{"compound": "IF3", "space_group": "Cmc2_1", "system": "shear strain of +3% between the [001] and [010] directions", "method": "revTPSS", "hole mass (harmonic mean over directions) [m_e]": 1.463}